First-principles data

zinc dichloride (ZnCl₂) [R-3m, No. 166]; rev-vdW-DF2; energy of formation -1.25 eV per atom [measured: ZnCl2 (phase not stated): formation enthalpy = -415.05 kJ/mol, or -1.4339 eV/atom (298.15 K)]
ErVO4 [I41/a]; r²SCAN; energy of formation -3.30 eV per atom
Sn₂Ga₃Rh₄ [R-3m, No. 166]; GGA-PBEsol; energy of formation -0.59 eV per atom
Pb₂CsF₅ [I4/mmm, No. 139]; r²SCAN; energy of formation -2.64 eV per atom
Lu₂BaTe₄ [Pnma, No. 62]; r2SCAN+rVV10; energy of formation -1.75 eV per atom
metaarsenous acid (HAsO₂) [Cmm2, No. 35]; r²SCAN; energy of formation -1.15 eV per atom
ScInAs₂O₈ [P2₁/c, No. 14]; r²SCAN; energy of formation -2.01 eV per atom
PbCuY [P6₃mc, No. 186]; r²SCAN; energy of formation -0.51 eV per atom
C15 Os₂La [Fd-3m, No. 227]; GGA-PBE; energy of formation -0.01 eV per atom
SrAs₂O₆ [P-31m, No. 162]; rev-vdW-DF2; energy of formation -1.89 eV per atom
NbIO6 [P-421m]; r2SCAN+rVV10; energy of formation -1.20 eV per atom
Pb₂Rh₂K [I4/mmm, No. 139]; GGA-PBE; energy of formation -0.04 eV per atom
Ir₂W [Cmcm, No. 63]; r²SCAN; energy of formation -0.34 eV per atom
Ag3NbS4 [Pmn21]; r²SCAN; energy of formation -0.55 eV per atom
Pt₂ThGe₂ [P4/nmm, No. 129]; r2SCAN+rVV10; energy of formation -0.99 eV per atom
ZnNi₃MgSr [P-6m2, No. 187]; r²SCAN; energy of formation -0.07 eV per atom
CsCdSbSe3 [P21/c]; r2SCAN+rVV10; energy of formation -0.81 eV per atom
V₂Ca₂SrO₈ [R-3, No. 148]; r²SCAN; energy of formation -3.12 eV per atom
TlAc2I2 [P-3m1]; rev-vdW-DF2; energy of formation -0.98 eV per atom
Sc2In2Zr3N4 [R-3m], no spin; r²SCAN; energy of formation -1.54 eV per atom
Be₃K₂S₄ [P-4m2, No. 115]; r²SCAN; energy of formation -1.06 eV per atom
K₃Br₂Cl [I4/mmm, No. 139]; r²SCAN; energy of formation -2.07 eV per atom
NiLuSi [Pnma, No. 62]; r²SCAN; energy of formation -0.87 eV per atom
TaScC₂ [R-3m, No. 166]; r²SCAN; energy of formation -0.83 eV per atom
AlCdFe₃B₃ [Pmmn, No. 59]; r²SCAN; energy of formation -0.22 eV per atom
Cu₅TlSe₃ [P2₁/m, No. 11]; GGA-PBEsol; energy of formation -0.14 eV per atom
CdO [Fm-3m]; GGA-PBE; energy of formation -1.01 eV per atom [measured: formation enthalpy = -60.86 kcal/mol, or -1.32 eV/atom (cubic, 298 K)]
Sc₃Na₅O₆F₂ [R-3m, No. 166]; r²SCAN; energy of formation -3.07 eV per atom
RuNiP [P-62m, No. 189]; r²SCAN; energy of formation -0.50 eV per atom
PaO₂F [P-3m1, No. 164]; GGA-PBE; energy of formation -3.65 eV per atom
ZrYSi₂ [P2₁/m, No. 11]; r²SCAN; energy of formation -0.91 eV per atom
PdBaH₂ [P4/mmm, No. 123]; r²SCAN; energy of formation -0.56 eV per atom